hybrid DFT (HSE06) gives Bi2AlS4Br (space group C2/m, #12) a calculated E_gap of 2.52 eV.